Simulation summary

elementary step TiF4* → TiF3* + F* on Al3Ti(110) (Al termination) with C2H5 pre-adsorbed at 5.7 per nm², slab cell with a surface area of 1.4 nm² by harmonic transition-state theory on optB88-vdW//rev-vdW-DF2 (remark: the same calculation in rev-vdW-DF2 missed its lab check on clean surfaces' barriers; the barrier may be too high, as the path starts above the reactants' lowest state; the saddle has no imaginary mode on a rigid slab; the layer rearranges into a higher form than its reference, and a lower one may exist; any barrier to entering the layer is left out; may be too fast, as any rise to the separated fragments isn't counted) → log10 of the reaction probability per collision from the gas (300 °C, if the layer doesn't block it) -5.5
reaction Ru(PhEt)(chd)* → Ru(cyclo[CH2CHCHCHCHCH])(PhEt)* + H* on Ru(10-15) precovered with 11.8 H per nm², 1.69 nm² cell, PhEt: ethylbenzene, chd: 1,3-cyclohexadiene by harmonic transition-state theory on RPBE//rev-vdW-DF2 (remark: the barrier may be too low, as DFT didn't follow the whole path; any barrier to entering the layer is left out; may be too fast, as any rise to the separated fragments isn't counted) → log10 of the reaction probability per collision from the gas (300 °C, if the layer doesn't block it) -7.9
reaction Ir(CH2CHCHCH2)(Cp)* → Ir(CH2CHCCH2)(Cp)* + H* on Ir(211) precovered with 7.7 CO per nm², slab cell with a surface area of 1.82 nm² by harmonic transition-state theory on RPBE//rev-vdW-DF2 (remark: may be too fast, as any rise to the separated fragments isn't counted) → log10 of the reaction probability per collision from the gas (300 °C, if the layer doesn't block it) -17.7
the reaction TaI5* → TaI4* + I* on Si-terminated TaSi2(10-12) precovered with 3.9 N(CH3)2 per nm², 1.53 nm² cell by harmonic transition-state theory on r²SCAN+rVV10//rev-vdW-DF2 (remark: the same calculation in rev-vdW-DF2 missed its lab check on clean surfaces' barriers; the surface itself rearranges; may be too fast, as any rise to the separated fragments isn't counted) → log10 of the reaction probability per collision from the gas (300 °C, if the layer doesn't block it) -0.1
formation of Rh(CH2CHCH)(CO)2* and H* from Rh(CH2CHCH2)(CO)2* on the Al/Rh-terminated RhAl(110) slab with CH3 preadsorbed at a surface density of 5.9 nm⁻², slab cell with a surface area of 1.01 nm² by harmonic transition-state theory on RPBE//rev-vdW-DF2 (remark: the barrier may be too high, as the path starts above the reactants' lowest state; the layer rearranges into a higher form than its reference, and a lower one may exist; may be too fast, as any rise to the separated fragments isn't counted) → log10 of the reaction probability per collision from the gas (300 °C, if the layer doesn't block it) -24.1
the reaction Mo((CH3)3CN)2(N(CH3)2)2* → Mo(CH3C(CH2)(CH3)N)((CH3)3CN)(N(CH3)2)2* + H* on Mo(110) precovered with 4.6 CO per nm², 1.75 nm² cell by harmonic transition-state theory on r²SCAN+rVV10//rev-vdW-DF2 (remark: the same calculation in rev-vdW-DF2 missed its lab check on clean surfaces' barriers; any barrier to entering the layer is left out; may be too fast, as any rise to the separated fragments isn't counted) → log10 of the reaction probability per collision from the gas (300 °C, if the layer doesn't block it) 0.0
reaction Rh(cod)(Cp)* → Rh(cod)* + (Cp)* on Rh(211) precovered with 7.9 O per nm², 1.78 nm² cell, cod: 1,5-cyclooctadiene by harmonic transition-state theory on rev-vdW-DF2 (remark: this method missed its lab check on clean surfaces' barriers; the layer rearranges into a higher form than its reference, and a lower one may exist; may be too fast, as any rise to the separated fragments isn't counted) → log10 of the reaction probability per collision from the gas (300 °C, if the layer doesn't block it) 0.0
dissociation of adsorbed SiHCl3 into SiHCl2* and Cl* on the Ru/Si-terminated (110) surface of CsCl-type RuSi at an O precoverage of 12.3 nm⁻², slab cell with a surface area of 0.97 nm² by harmonic transition-state theory on r²SCAN+rVV10//rev-vdW-DF2 (remark: the same calculation in rev-vdW-DF2 missed its lab check on clean surfaces' barriers; the layer has a lower arrangement that the search missed; the barrier may be too high, as the path starts above the reactants' lowest state; the surface itself rearranges; counts from the reactant's rearranged layer; the top may be too high, as its layer is in a higher form than the reactant's; the search may have missed a lower arrangement of the layer; may include a further rebuilding of the surface) → log10 of the reaction probability per collision from the gas (300 °C, if the layer doesn't block it) -27.8